rev-vdW-DF2 run on Ga-substituted NiAl(110) (one Al replaced in the terminating Al/Ni plane) (remark: this method missed its lab check on pure metals) finished: substitution energy (Ga taken from gaseous GaH3 minus 3/2 H2, Al returned to solid Al) = -1.29 eV, segregation energy (from the like site 4.2 Å deep, negative if this site is favored) = -0.38 eV
r²SCAN+rVV10 on rescaled rev-vdW-DF2 geometries run on Br_Mo in Mo(110) (site depth 2.1 Å) (remark: the same calculation in rev-vdW-DF2 missed its lab check on pure metals) finished: substitution energy (Br taken from gaseous HBr minus ½ H2, Mo returned to solid Mo) = 4.11 eV, segregation energy (from the like site 4.4 Å deep, negative if this site is favored) = 0.24 eV
rev-vdW-DF2 run on W in place of one Si atom 2.7 Å below the Si-terminated hexagonal MoSi2(10-11) surface (remark: this method missed its lab check on pure metals) finished: substitution energy (W taken from solid W, Si returned to solid Si) = 1.97 eV, segregation energy (from the like site 4.5 Å deep, negative if this site is favored) = -0.49 eV
r²SCAN+rVV10 on rescaled rev-vdW-DF2 geometries run on Pt in place of one Ni atom 1.7 Å below the Ni/Si-terminated NiSi(111) surface, axes b < a < c (remark: the same calculation in rev-vdW-DF2 missed its lab check on pure metals) finished: substitution energy (Pt taken from solid Pt, Ni returned to ferromagnetic solid Ni) = -0.36 eV, segregation energy (from the like site 4.0 Å deep, negative if this site is favored) = -0.10 eV
rev-vdW-DF2 run on B_Rh in Rh(111) (site depth 4.3 Å), optimized geometry has B off its nominal site (remark: this method missed its lab check on pure metals) finished: substitution energy (B taken from gaseous BH3 minus 3/2 H2, Rh returned to solid Rh) = 0.24 eV
r²SCAN+rVV10 on rescaled rev-vdW-DF2 geometries run on Br_Ir in Ir(111) (site depth 2.2 Å) (remark: the same calculation in rev-vdW-DF2 missed its lab check on pure metals) finished: substitution energy (Br taken from gaseous HBr minus ½ H2, Ir returned to solid Ir) = 4.78 eV, segregation energy (from the like site 4.4 Å deep, negative if this site is favored) = -0.44 eV
rev-vdW-DF2 run on chlorine incorporated at one Si lattice site 0.6 Å beneath the Si-terminated (111) surface of TiSi2 (C54), shortest axis a, longest axis c, chlorine relaxes out of the lattice site (remark: this method missed its lab check on pure metals; the clean surface is partly reconstructed) finished: substitution energy (Cl taken from gaseous HCl minus ½ H2, Si returned to solid Si) = -0.79 eV, segregation energy (from the like site 4.4 Å deep, negative if this site is favored) = -2.71 eV